Task: estimate the DFT-PBEsol result for Al3CuNi2 (space group #99) (+0.8% [001] uniaxial strain).
Answer: average strain perpendicular to the loading direction -0.278 %

Q: What does PW91 give for SnInNiMn (space group #216) (remark: doubtful: it includes the strain energy of another functional's geometry)?
A: The ΔHf is 0.34 eV per atom.